{"compound": "rutile germanium dioxide", "system": "silicon–gallium defect pair (Si_Ge–Ga_Ge), -1 charge state, C_2v configuration", "method": "r2SCAN", "⟨d(Si–O)⟩ over 4 O neighbors of the defect Si [Å]": 1.780, "total spin moment m_spin [Bohr magnetons]": 0}